First-principles data

| formula | case | method | remark | result |
|---|---|---|---|---|
| polar orthorhombic (Pca21) HfO2 with Y on 12.5% of the cation sites, Ti on 6.25% of the cation sites and compensating vacancies on 3.12% of the O sites | stress-free, one quasi-random Hf26Y4Ti2O62 cell, single domain, axis 1 the long one and 3 along the polarization as counted from fluorite | r2SCAN+rVV10 | not checked against measurements; the polar phase is strongly distorted | piezoelectric strain constant d33 -1.0 pm/V; piezoelectric strain constant d31 -1.0 pm/V; piezoelectric strain constant d32 -0.8 pm/V; piezoelectric strain constant d15 0.2 pm/V; piezoelectric strain constant d24 9.1 pm/V; clamped-film piezoelectric coefficient d33,f along c -1.60 pm/V |
| elementary step Si2H6* → 2 SiH3* on TiSi(210) with Si termination (indexed with b < c < a) | - | rev-vdW-DF2 | - | r‡(Si–Si), breaking bond 3.39 angstrom; magnitude of the imaginary vibrational wavenumber at the saddle point, slab kept rigid 113 cm-1; q_Bader(ads) at the TS -0.62 e; ΔZPE‡ (forward) -0.02 eV |
| glassy In2O3 | In atom (neighbours O at 2.08, 2.13, 2.16, 2.20 and 2.23 Å; nearest metal In at 3.08 Å; 4.96 Å from the defect) at an O vacancy holding one H (charge 0; as H on metal; the missing O was bonded to 3 In; nearest metals In at 2.1 Å, In at 2.5 Å, In at 2.5 Å, In at 3.3 Å and In at 3.6 Å) | r2SCAN | not checked against measurements; a learned potential made the glass; it may ionize in a larger cell; this method's Ga and In couplings were 30 to 70% too small in two measured radicals; the isotropic part lacks core polarization; this form is never the stable one in HSE06 | isotropic part of the ¹¹⁵In hyperfine tensor 107 MHz; smallest-magnitude principal value of the ¹¹⁵In hyperfine tensor 104 MHz; principal ¹¹⁵In hyperfine coupling constant of intermediate magnitude 105 MHz; ¹¹⁵In HFCC (largest-magnitude principal component) 113 MHz |
| alpha-gallium nitride | Sb substituting for Ga, direction-averaged, q = +2, n_def = 1e20 cm⁻³, carrier-phonon scattering not included | PBEsol (partly with r2SCAN force constants) + T-matrix and Boltzmann transport | the same calculation in r2SCAN missed its lab check on dopants that give free carriers; the defect's scattering is probably a little low | κ_L reduction at 300 K 37 %; extra thermal resistivity at T = 300 K 2.6 m K/kW |